Relaxed structures from a DFT study of Au on Al's site in Al7BN8 (Cm)

They can include metastable forms and reference structures, such as a clean host or a free molecule. Learned potentials proposed many of the starting structures, and made any amorphous part.

A periodic cell (Al41AuB6N48, charge +1, net moment 1 μB), relaxed in DD-RSH-CAM:
96
Lattice="9.7657 0 0.0055 4.8829 -9.1373 0.0027 -0.0177 0 -10.5579" pbc="T T T"
N 7.996 -9.074 -10.487
Al 9.902 -9.099 -10.517
N 12.904 -6.067 -10.542
N 8.017 -3.017 -10.513
Al 9.907 -3.034 -10.532
Al 7.359 -4.576 -9.813
Al 2.54 -4.563 -9.657
N 10.455 -4.577 -9.696
N 5.271 -7.61 -9.623
N 10.401 -7.557 -9.616
Al 12.282 -7.554 -9.633
N 5.496 -4.518 -9.644
N 5.466 -1.519 -9.613
Al 7.337 -1.547 -9.627
N 10.336 -1.482 -9.609
Al 2.452 -1.438 -9.601
Au 7.699 -7.268 -9.436
N 8.094 -5.348 -8.313
Al 9.881 -4.744 -7.964
Al 4.995 -4.591 -7.851
Al 4.897 -1.494 -7.85
Al 9.88 -7.657 -7.804
Al 4.945 -7.632 -7.794
N 12.808 -7.487 -7.771
N 3.069 -4.706 -7.79
Al 9.818 -1.577 -7.831
N 2.995 -1.465 -7.761
N 7.868 -1.645 -7.724
N 7.96 -7.971 -7.526
N 5.55 -6.108 -6.971
N 10.653 -6.139 -6.989
B 12.244 -6.108 -6.963
N 10.332 -3.162 -7.048
Al 2.443 -3.109 -6.977
N 5.729 -2.989 -6.971
N 0.797 -0.055 -6.985
N 5.554 -0.034 -6.961
Al 12.258 -9.08 -6.93
Al 7.366 -6.285 -6.931
B 2.453 -0.106 -6.925
B 7.172 -2.606 -6.754
N 12.754 -6.088 -5.374
N 7.819 -2.964 -5.425
Al 4.873 -6.089 -5.258
N 8.022 -6.068 -5.255
Al 9.905 -6.088 -5.253
Al 9.748 -3.051 -5.302
N 3.092 -3.045 -5.251
N 2.964 -0.052 -5.335
Al 4.86 -0.008 -5.251
N 12.892 -9.119 -5.218
Al 4.954 -3.031 -5.216
Al 0.121 -0.008 -5.232
N 5.495 -7.59 -4.356
Al 7.375 -7.588 -4.368
N 10.372 -7.639 -4.359
N 5.478 -4.575 -4.368
Al 7.345 -4.574 -4.404
Al 2.48 -4.532 -4.354
N 10.365 -4.531 -4.373
N 10.351 -1.567 -4.351
Al 12.25 -7.63 -4.341
Al 2.467 -1.572 -4.321
N 5.482 -1.497 -4.323
Al 7.355 -1.428 -4.293
Al 4.953 -7.615 -2.579
Al 9.842 -7.586 -2.587
N 7.923 -7.471 -2.561
N 7.923 -4.626 -2.603
Al 9.843 -4.553 -2.597
Al 4.959 -4.527 -2.583
Al 9.843 -1.498 -2.567
N 12.804 -7.736 -2.503
N 3.046 -4.408 -2.515
N 3.026 -1.621 -2.476
Al 4.942 -1.515 -2.547
N 7.923 -1.362 -2.486
N 5.708 -6.071 -1.775
B 7.356 -6.069 -1.835
N 10.461 -6.073 -1.767
N 5.541 -9.119 -1.707
Al 7.372 -9.071 -1.673
N 10.586 -9.113 -1.718
B 12.219 -9.113 -1.702
Al 12.288 -6.068 -1.712
B 2.458 -3.003 -1.703
N 5.553 -3.026 -1.702
Al 7.391 -3.019 -1.702
N 10.594 -3.023 -1.731
N 7.936 -5.939 -0.431
N 12.731 -9.13 -0.096
Al 9.835 -6.048 -0.058
N 2.993 -2.983 -0.114
Al 5.02 -6.044 -0.025
Al 4.88 -3.007 0.004
Al 9.742 -0.022 -0.01

A periodic cell (Al41AuB6N48, net moment 2 μB), relaxed in DD-RSH-CAM with forces of up to 0.13 eV/Å left:
96
Lattice="9.7657 0 0.0055 4.8829 -9.1373 0.0027 -0.0177 0 -10.5579" pbc="T T T"
N 12.874 -6.078 -10.543
N 8.016 -3.022 -10.543
Al 9.89 -3.045 -10.533
Al 5.077 -0.008 -10.544
Al 7.366 -4.516 -9.673
N 5.285 -7.63 -9.632
N 10.365 -7.584 -9.627
Al 12.273 -7.573 -9.637
Al 2.479 -4.6 -9.644
N 10.365 -4.597 -9.638
N 5.485 -4.542 -9.645
N 5.503 -1.556 -9.628
Al 7.376 -1.558 -9.639
Al 2.474 -1.492 -9.605
N 10.37 -1.492 -9.628
Au 7.506 -7.399 -9.494
Al 4.958 -4.6 -7.862
Al 9.831 -4.575 -7.86
Al 4.956 -1.533 -7.852
Al 9.859 -7.662 -7.816
Al 4.936 -7.624 -7.816
N 12.782 -7.499 -7.775
N 3.034 -4.719 -7.799
N 7.915 -4.463 -7.811
N 7.923 -1.666 -7.798
Al 9.84 -1.546 -7.844
N 3.041 -1.428 -7.776
N 7.959 -7.863 -7.52
N 5.541 -6.107 -6.991
Al 7.378 -6.112 -6.958
N 10.585 -6.103 -7.009
B 12.214 -6.104 -6.989
Al 2.498 -3.071 -6.976
N 5.708 -3.064 -7.017
B 7.334 -3.05 -6.998
N 10.425 -3.065 -6.997
N 0.819 -0.022 -6.991
N 5.558 -0.04 -6.977
Al 7.387 -0.025 -6.968
B 2.466 -0.032 -6.909
N 12.743 -6.103 -5.397
N 7.86 -3.047 -5.423
Al 4.875 -6.1 -5.276
Al 9.89 -6.099 -5.254
N 3.131 -3.062 -5.253
Al 5.007 -3.054 -5.263
Al 9.76 -3.058 -5.284
N 2.974 -0.052 -5.332
Al 4.874 -0.023 -5.267
N 8.015 -6.087 -5.241
Al 0.128 -0.017 -5.243
N 8.02 -0.011 -5.247
N 10.377 -7.651 -4.367
Al 12.257 -7.657 -4.369
N 5.495 -7.598 -4.361
Al 7.377 -7.59 -4.37
N 5.488 -4.597 -4.369
Al 7.366 -4.59 -4.395
N 10.385 -4.55 -4.365
Al 2.495 -4.548 -4.369
N 5.499 -1.517 -4.351
Al 7.377 -1.499 -4.367
Al 2.485 -1.591 -4.343
N 10.37 -1.569 -4.346
Al 4.96 -7.619 -2.585
Al 9.842 -7.601 -2.591
N 7.921 -4.648 -2.586
Al 9.841 -4.573 -2.594
Al 4.955 -4.543 -2.591
Al 4.958 -1.537 -2.576
Al 9.841 -1.513 -2.573
N 12.809 -7.744 -2.523
N 7.926 -7.474 -2.543
N 3.041 -4.434 -2.523
N 3.036 -1.66 -2.507
N 7.926 -1.385 -2.522
N 10.607 -9.133 -1.751
N 5.702 -6.075 -1.764
B 7.349 -6.026 -1.79
N 5.546 -9.131 -1.716
Al 7.376 -9.109 -1.73
B 12.227 -9.135 -1.737
N 10.443 -6.09 -1.744
Al 12.274 -6.088 -1.714
B 2.457 -3.037 -1.713
N 5.548 -3.042 -1.712
Al 7.388 -3.034 -1.709
N 10.595 -3.045 -1.73
N 7.903 -5.911 -0.348
N 2.982 -3.043 -0.114
N 3.224 -0.13 -0.059
N 7.851 -0.002 -0.127
Al 5.006 -6.064 -0.011
Al 9.782 -6.076 -0.036
Al 4.881 -3.04 0.001
Al 9.75 -0.024 -0.012
